Relaxed structures from a DFT study of the reaction H2* → 2 H* on Ir(111) precovered with 2.9 PF3 per nm²

They can include metastable forms and reference structures, such as a clean host or a free molecule. Learned potentials proposed many of the starting structures, and made any amorphous part.

A slab (F9Ir96P3), relaxed in rev-vdW-DF2 with the first 64 atoms held:
108
Lattice="10.9144 0 0 -5.4572 9.4522 0 0 0 27.5" pbc="T T F"
Ir 1.364 0.788 6
Ir 4.093 0.788 6
Ir 6.822 0.788 6
Ir 9.55 0.788 6
Ir 0 3.151 6
Ir 2.729 3.151 6
Ir 5.457 3.151 6
Ir 8.186 3.151 6
Ir -1.364 5.514 6
Ir 1.364 5.514 6
Ir 4.093 5.514 6
Ir 6.822 5.514 6
Ir -2.729 7.877 6
Ir 0 7.877 6
Ir 2.729 7.877 6
Ir 5.457 7.877 6
Ir 0 0 8.228
Ir 2.729 0 8.228
Ir 5.457 0 8.228
Ir 8.186 0 8.228
Ir -1.364 2.363 8.228
Ir 1.364 2.363 8.228
Ir 4.093 2.363 8.228
Ir 6.822 2.363 8.228
Ir -2.729 4.726 8.228
Ir 0 4.726 8.228
Ir 2.729 4.726 8.228
Ir 5.457 4.726 8.228
Ir -4.093 7.089 8.228
Ir -1.364 7.089 8.228
Ir 1.364 7.089 8.228
Ir 4.093 7.089 8.228
Ir 0 1.575 10.456
Ir 2.729 1.575 10.456
Ir 5.457 1.575 10.456
Ir 8.186 1.575 10.456
Ir -1.364 3.938 10.456
Ir 1.364 3.938 10.456
Ir 4.093 3.938 10.456
Ir 6.822 3.938 10.456
Ir -2.729 6.301 10.456
Ir 0 6.301 10.456
Ir 2.729 6.301 10.456
Ir 5.457 6.301 10.456
Ir -4.093 8.665 10.456
Ir -1.364 8.665 10.456
Ir 1.364 8.665 10.456
Ir 4.093 8.665 10.456
Ir 1.364 0.788 12.684
Ir 4.093 0.788 12.684
Ir 6.822 0.788 12.684
Ir 9.55 0.788 12.684
Ir 0 3.151 12.684
Ir 2.729 3.151 12.684
Ir 5.457 3.151 12.684
Ir 8.186 3.151 12.684
Ir -1.364 5.514 12.684
Ir 1.364 5.514 12.684
Ir 4.093 5.514 12.684
Ir 6.822 5.514 12.684
Ir -2.729 7.877 12.684
Ir 0 7.877 12.684
Ir 2.729 7.877 12.684
Ir 5.457 7.877 12.684
Ir 2.73 0.008 14.911
Ir 5.453 0.002 14.887
Ir 8.196 0 14.895
Ir -1.354 2.376 14.912
Ir 1.374 2.357 14.909
Ir 4.086 2.358 14.911
Ir 6.824 2.37 14.898
Ir -2.718 4.72 14.908
Ir -0.006 4.711 14.912
Ir 2.735 4.717 14.894
Ir 5.464 4.735 14.916
Ir -1.369 7.083 14.898
Ir 1.369 7.08 14.895
Ir 4.108 7.08 14.906
Ir 6.817 7.079 14.916
Ir -5.446 9.451 14.894
Ir 0.004 1.546 17.07
Ir 5.492 1.559 17.069
Ir 8.185 1.551 17.067
Ir 1.391 3.95 17.07
Ir 4.096 3.937 17.066
Ir 6.822 3.908 17.07
Ir -2.702 6.316 17.07
Ir 0.021 6.314 17.067
Ir 2.715 6.296 17.069
Ir -1.333 8.642 17.069
Ir -4.09 8.663 17.066
Ir 1.372 8.66 17.078
Ir 4.09 8.679 17.069
Ir 2.745 1.566 17.303
Ir -1.356 3.933 17.296
Ir 5.462 6.299 17.296
P 2.801 1.534 19.457
P -1.357 3.934 19.453
P 5.406 6.331 19.452
F 2.816 0.154 20.206
F 4.005 2.208 20.205
F -1.362 2.565 20.222
F -2.545 4.619 20.223
F -0.175 4.625 20.222
F 5.38 4.972 20.239
F 4.2 7.028 20.18
F 6.571 7.032 20.238
F 1.634 2.21 20.266
